Computed values

r2SCAN gives an As_Te center (next to 1 V and 2 Zr) in a sheet of zirconium vanadium telluride ZrVTe4 (1 in 24) a mean density of states in a window of roughly ±0.4 eV centred on E_F of 0.469 states/eV per atom, a spin polarisation near the Fermi level of 53.96 %, a net spin magnetisation per cell of 9.145 Bohr magnetons and a largest local magnetic moment (spin contribution) of 1.905 Bohr magnetons.

PBEsol gives the (010) surface plane of intermetallic TiIr (space group Cmcm, #63) (12.2 Å film) a mean density of states in a window of roughly ±0.4 eV centred on E_F of 0.993 states/eV per atom.

PBEsol predicts that YRh2NiB (space group P2/m) has a mean density of states in a window of roughly ±0.4 eV centred on E_F of 0.152 states/eV per atom.

PBEsol+SOC gives Fe substituting for Cu in Mg2NiCu (space group Fm-3m) (1 in 8) a mean density of states in a window of roughly ±0.4 eV centred on E_F of 0.542 states/eV per atom, a net spin magnetisation per cell of 2.865 Bohr magnetons, a largest local magnetic moment (spin contribution) of 2.543 Bohr magnetons and a largest absolute orbital contribution to an atom's magnetic moment of 0.172 Bohr magnetons.

LDA predicts that In3Sn3GaBi (space group Pmm2) has a mean density of states in a window of roughly ±0.4 eV centred on E_F of 0.479 states/eV per atom.

r2SCAN gives intermetallic Mn2FePdNi8 (space group Amm2, #38) a mean density of states in a window of roughly ±0.4 eV centred on E_F of 0.529 states/eV per atom, a spin polarisation near the Fermi level of -38.96 % and a largest local magnetic moment (spin contribution) of 3.760 Bohr magnetons.

r2SCAN predicts that Ni substituting for Co (site 2 of 2) in RuCo3Si8 (space group Fmmm) (1 in 6) has a mean density of states in a window of roughly ±0.4 eV centred on E_F of 0.368 states/eV per atom.

r2SCAN predicts that a Si_Fe^0 center (site 3 of 6) in iron cobalt silicide Fe14CoSi (space group Cmmm, #65) (32-atom cell) has a mean density of states in a window of roughly ±0.4 eV centred on E_F of 0.519 states/eV per atom, a spin polarisation near the Fermi level of -32.62 %, a net spin magnetisation per cell of 73.03 Bohr magnetons and a largest local magnetic moment (spin contribution) of 2.793 Bohr magnetons.

TM predicts that a Zr_La center in intermetallic LaPd (space group Pnma, #62) (6.25% Zr) has a mean density of states in a window of roughly ±0.4 eV centred on E_F of 0.775 states/eV per atom.

r2SCAN predicts that a neutral S vacancy (site 2 of 2) in Hf3S4Te2 (space group P-3m1) (36-atom cell) has a mean density of states in a window of roughly ±0.4 eV centred on E_F of 0.287 states/eV per atom.

HSE06 predicts that beta-MoGe2 (space group I4/mmm) has a mean density of states in a window of roughly ±0.4 eV centred on E_F of 0.116 states/eV per atom.

rev-vdW-DF2 predicts that an In_Mg center in magnesium lanthanum iridium germanide MgLa2Ir3Ge4 (space group P-4m2, #115) (1 in 4) has a mean density of states in a window of roughly ±0.4 eV centred on E_F of 0.576 states/eV per atom.

r²SCAN+SOC predicts that a Se_i^0 center in Sc8Se3S4 (space group C2/m, #12) (30-atom cell) has a mean density of states in a window of roughly ±0.4 eV centred on E_F of 0.493 states/eV per atom.

r2SCAN predicts that a Ga_B center in B27-titanium monoboride (25% Ga) has a mean density of states in a window of roughly ±0.4 eV centred on E_F of 0.539 states/eV per atom.

optB88-vdW predicts that 1T-NbS2 (space group P-3m1) has a mean density of states in a window of roughly ±0.4 eV centred on E_F of 0.544 states/eV per atom.

r2SCAN predicts that MoSi5C6 (space group P3m1) has a mean density of states in a window of roughly ±0.4 eV centred on E_F of 0.170 states/eV per atom.

r²SCAN+SOC predicts that Nb6InS8 (space group P3) has a mean density of states in a window of roughly ±0.4 eV centred on E_F of 0.289 states/eV per atom.

HISS gives intermetallic Y2AgSn (space group P4/mmm, #123) a mean density of states in a window of roughly ±0.4 eV centred on E_F of 0.568 states/eV per atom.

OFR2 predicts that a La_Al^0 center in intermetallic MgLa2Al (space group P4/mmm, #123) (32-atom cell) has a mean density of states in a window of roughly ±0.4 eV centred on E_F of 0.904 states/eV per atom.

BEEF-vdW predicts that LaRhPdGa2 (space group I-4m2) has a mean density of states in a window of roughly ±0.4 eV centred on E_F of 0.662 states/eV per atom.

HSE06 gives a Sc_Al^0 center in intermetallic ScTiCu4Al2 (space group Fddd, #70) (32-atom cell) a mean density of states in a window of roughly ±0.4 eV centred on E_F of 0.280 states/eV per atom.

HSE06 gives an In_Sb center in enargite-type Cu3SbS4 (1 in 4) a mean density of states in a window of roughly ±0.4 eV centred on E_F of 0.292 states/eV per atom.

HSE03 predicts that an In_Sb center in zirconium copper antimonide Zr6CuSb2 (space group P-62m, #189) (25% In) has a mean density of states in a window of roughly ±0.4 eV centred on E_F of 0.750 states/eV per atom.

PBEsol gives intermetallic TiMo5Pt2 (space group P-4m2, #115) a mean density of states in a window of roughly ±0.4 eV centred on E_F of 1.024 states/eV per atom.

HSE06+D3(BJ) gives TaPt3S4Se4 (space group P3m1, #156) a mean density of states in a window of roughly ±0.4 eV centred on E_F of 0.159 states/eV per atom.

MVS predicts that As substituting for Cu in Cu2Al3 (space group P-3m1) (1 in 12) has a mean density of states in a window of roughly ±0.4 eV centred on E_F of 0.225 states/eV per atom.

LDA predicts that a Ca_Y center in intermetallic Y2IrAl3 (space group P63/mmc, #194) (1 in 12) has a mean density of states in a window of roughly ±0.4 eV centred on E_F of 0.563 states/eV per atom.

r²SCAN+rVV10 predicts that an Ag_Ni center (site 3 of 4) in intermetallic Ni9ZnGa2 (space group P4/mmm, #123) (1 in 36) has a mean density of states in a window of roughly ±0.4 eV centred on E_F of 0.730 states/eV per atom, a spin polarisation near the Fermi level of -52.80 %, a net spin magnetisation per cell of 12.8 Bohr magnetons and a largest local magnetic moment (spin contribution) of 0.538 Bohr magnetons.

PBEsol gives a C_N center (site 2 of 8) in hafnium tungsten molybdenum nitride HfW3Mo4N8 (space group Pm, #6) (1 in 16) a mean density of states in a window of roughly ±0.4 eV centred on E_F of 0.387 states/eV per atom.

r²SCAN+SOC predicts that a B_C center (next to 2 Ta and 4 Ti) in tantalum titanium carbide TaTi3C4 (space group Pm-3m, #221) (1 in 16) has a mean density of states in a window of roughly ±0.4 eV centred on E_F of 0.225 states/eV per atom.

r²SCAN-L predicts that β-zirconium monosilicide (space group Cmcm, #63) has a mean density of states in a window of roughly ±0.4 eV centred on E_F of 0.347 states/eV per atom.

r²SCAN+rVV10 gives the hafnium zirconium nitride Hf3Zr4N7 (space group R3, #146) a mean density of states in a window of roughly ±0.4 eV centred on E_F of 0.320 states/eV per atom.